Simulation summary

SevenNet-l3i5 (machine-learned potential) gives MnFeZn4 (space group P4/mmm) a min. optical phonon freq. at Γ (imag. as negative) of 24.39 cm^-1. r2SCAN gives Y3Te2Se (space group #164) a theoretical energy band gap of 0.00 eV. PET-OMat-S (machine-learned potential) predicts that NbWSbP (space group #44) has a min. optical phonon freq. at Γ (imag. as negative) of 119.1 cm^-1. GFN1-xTB (tight binding) predicts that rock-salt titanium mononitride (space group #225) (under biaxial strain of -1.2% in the (111) plane) has a total energy per atom referenced to zero strain of 2.887 meV per atom and an average in-plane stress (σxx + σyy)/2 (tensile > 0) of -4.852 GPa. PBEsol gives β-gallia (+1% axial strain in the [010] direction) a min. optical phonon freq. at Γ (imag. as negative) of 105.5 cm^-1, a directionally averaged lattice thermal conductivity κL at 300 K of 15.26 W/(m·K) and an isotopically pure lattice thermal conductivity κ_pure at 300 K, averaged over x, y and z of 15.40 W/(m·K). In experiments on unstrained Ga2O3 (β, C2/m), the thermal conductivity is 21 W/(m K). GW (G₀W₀@r²SCAN) gives Mg2Cd5STe6 (space group #160) (under biaxial strain of -1.2% in the (0001) plane) a theoretical energy band gap of 1.36 eV. vdW-DF3-opt1 gives half-Heusler CuMgBi (at 3 GPa) a DOS within ~0.2 eV of EF of 0.178 states/eV per atom and an average vF of 8.074 10⁵ m/s. EAM (force field) gives Ti4Co7Ni (space group #10) (at 5 GPa) a mean atomic volume of 12.7 Å3/atom.